{"formula": "monoclinic HfO2", "sg": "P21/c", "case": "C on O's site next to Si on Hf's site, charge +4, at a 3-fold site of O, C1 symmetry, local vibrational mode: the highest of 3, mainly a stretch of O-C", "xc": "DFT-r2SCAN", "share of the mode's kinetic energy (on the defect's C)": 0.63, "share of the mode's kinetic energy (on an O 1.26 Å from the defect's C)": 0.36}
{"formula": "O vacancy with added N near the amorphous HfO₂/amorphous InGa₃Zn₂O₈ interface", "case": "z = 0.1 Å into amorphous HfO₂, with z = 0 at interface 2", "xc": "DFT-HSE06", "remark": "one site in one model", "net spin moment (charge state +3) [μB]": 2, "length of the N atom's shortest bond, to O (charge state +3) [Å]": 1.237, "intrinsic atomic orbital (IAO) charge of the N atom (charge state +3) [e]": -0.23, "largest Hirshfeld spin of one atom, on N (charge state +3) [μB]": 1.11}